According to HSE06, a slab model of the (101) surface of Fe₈N (thickness ~8 Å, Co replacing the outermost Fe atoms) has a net spin moment of 2.4 μ_B/atom.

At the PET-OMat-S (machine-learned potential) level, a manganese atom occupying a copper lattice site (MnCu) in Rh₂CuSi [Fm3̄m] (1-in-8 replacement) shows a substitution energy of -0.2 eV.

According to PET-OMAD-S (machine-learned potential), a neutral Pb vacancy (next to 3 Se and 3 Te) in Pb3SeTe2 [P-1] (24-atom cell, from the pure elements) has a defect formation enthalpy ΔH_f of 1.6 eV.

At the PBEsol level, Sr₂Ag₂NiO₂Se₂ [I4/mmm] shows a heat of formation of -1.3 eV atom⁻¹.

According to r2SCAN+SOC, Sr2PtZn7 [P-4m2] has a N(E) within ~0.4 eV of E_F of 0.449 states/eV per atom.

At the HSE06 level, BaBrI [P6̄2m] shows an atomic volume of 38 Å³/atom.

At the PET-MAD-S 1.6 (machine-learned potential) level, a gallium atom occupying a germanium lattice site (GaGe) (site 1 of 3) in Sn₂Ge₃S₂Se₃ [Cm] (1-in-9 replacement) shows a substitution energy of -0.6 eV.

According to PBEsol, a neutral gallium-on-sulfur antisite (GaS) (site 1 of 2) in Y₄GaAsS₂ [P2/m] (32-atom supercell, referenced to the pure elements) has a defect formation enthalpy ΔH_f of 3.8 eV.